Simulation summary

Formula & Symmetry & Case & Functional & Remark & Largest spin moment on one atom [μB] \\
\hline
FeBi2F8 & C2/m & (010) surface, 3.7 Å film & GGA-PBEsol & - & 3.382 \\
FrRuF$_6$ & #166 & - & r2SCAN+D3(BJ) & - & 1.839 \\
Sc$_4$CoNi$_3$ (110) & #123 & 11.0 Å film & GGA-PBEsol & - & 0.000 \\
Y$_2$MnSe$_4$ & #227 & - & HSE & - & 4.480 \\
Sr$_8$AuAs$_5$ & #82 & substitutional lanthanum impurity at the strontium site (site 2 of 2), 1 in 16 & HSE & doubtful: the result may have an error that comes from the set-up or the analysis & 0.107 \\
VPO$_4$F & #2 & - & r2SCAN+rVV10 & - & 0.890 \\
AgMnO$_2$ & #12 & - & HSE & not the ground state & 3.519 \\
LuF$_3$ & #221 & neutral interstitial lutetium, 32-atom cell & GGA-PBEsol & doubtful: the result may have an error that comes from the set-up or the analysis & 0.107 \\
FeIn$_2$S$_4$ & #121 & - & r²SCAN & - & 3.382 \\
AmOCl & P4/nmm & - & HSEsol & - & 5.374 \\
Ba$_4$P$_2$S & #141 & neutral missing barium atom, 28-atom cell & PBEsol+SOC & doubtful: differences from other cells or methods may come from unequal k-meshes, smearings or other settings & 0.224 \\
MnSbS$_2$Cl (010) & #62 & 5.7 Å film & r²SCAN & not the ground state & 4.418 \\
CoNiGeSi (110) & #25 & 8.9 Å film & GGA-PBEsol & doubtful: the cells may differ in a second way, such as a distortion that only some of them made, so their differences needn't come from the stated change & 0.000 \\
Cr$_2$InS$_4$ & #141 & - & HSE & - & 3.300 \\
CaInVF$_6$ & #149 & - & PBEsol+U & - & 1.881 \\
LiFeC$_2$O$_6$ & #148 & - & LDA+U & not the ground state & 4.245 \\
Ag$_2$Cu$_3$F$_8$ (110) & #12 & 10.2 Å film & HSE & - & 0.836 \\
karrooite (MgTi2O5) & Cmcm & V substituting for Mg, 1 in 6 & r²SCAN & doubtful: differences from other cells or methods may come from unequal k-meshes, smearings or other settings & 1.581 \\
monoclinic UPd2S4 & C2/c & - & BEEF-vdW & - & 2.097 \\
VAl$_4$O$_7$ & #63 & - & mTASK & - & 2.819 \\
orthorhombic In2CrTeO8 & Cmmm & - & SCAN+rVV10 & - & 2.102 \\
In$_7$GaSe$_4$S$_4$ & #1 & substitutional bromine impurity at the selenium site (site 1 of 4), 1 in 8 & mTASK & - & 0.071 \\
NiNbO$_4$ (100) & #109 & 9.8 Å film & HSE & - & 1.638 \\
AuCr$_4$GaS$_8$ & #216 & - & TASK & not the ground state & 3.352 \\